Within LAK on r²SCAN geometries, an O atom (bonded to 2 In and 1 Zn; 3.61 Å from the defect) at an O vacancy (charge +2; the missing O was bonded to 1 In, 2 Ga and 1 Zn; nearest metals In at 2.3 Å, Ga at 2.3 Å, Ga at 2.4 Å, Zn at 2.9 Å and Ga at 3.0 Å) in a-InGaZnO (In:Ga:Zn = 3:2:1) (remark: such values missed their lab check; a learned potential made the glass) is found to have an electric quadrupole coupling constant C_Q of the O-17 nucleus of 3.38 MHz.
Within LAK on r²SCAN geometries, an O atom (bonded to 1 In and 2 Ga; to 2 In and 1 Ga without the defect; 3.81 Å from the defect) at an O vacancy (charge +2; the missing O was bonded to 1 In, 2 Ga and 1 Zn; nearest metals Zn at 2.2 Å, Ga at 2.3 Å, Ga at 2.3 Å, In at 2.5 Å and Ga at 3.3 Å) in amorphous In-Ga-Zn oxide (In:Ga:Zn = 2:3:1) (remark: such values missed their lab check; a learned potential made the glass; includes a lasting rearrangement of the glass) is found to have an electric quadrupole coupling constant C_Q of the O-17 nucleus of -2.69 MHz.
Within r2SCAN meta-GGA, an O atom (bonded to 3 In and 1 Zn; 2.96 Å from the defect) at an O vacancy (charge +2; the missing O was bonded to 2 In and 1 Zn; nearest metals Zn at 2.2 Å, In at 2.3 Å, In at 2.9 Å, Ga at 3.0 Å and In at 3.6 Å) in amorphous In-Ga-Zn oxide (In:Ga:Zn = 10:1:1) (remark: such values missed their lab check; a learned potential made the glass) is found to have an electric quadrupole coupling constant C_Q of the O-17 nucleus of -1.67 MHz and a η (EFG) of 0.84.
An O atom (bonded to 2 In and 1 Ga; 3.77 Å from the defect) at an O vacancy (charge 0; the missing O was bonded to 2 In and 2 Ga; nearest metals Ga at 1.6 Å, Ga at 1.7 Å, In at 2.6 Å, In at 2.8 Å and Ga at 3.4 Å) in amorphous In-Ga oxide (In:Ga = 2:1) was studied in r2SCAN meta-GGA (remark: such values missed their lab check; a learned potential made the glass; includes a lasting rearrangement of the glass), where its electric quadrupole coupling constant C_Q of the O-17 nucleus equals 5.13 MHz and its η (EFG) equals 0.22.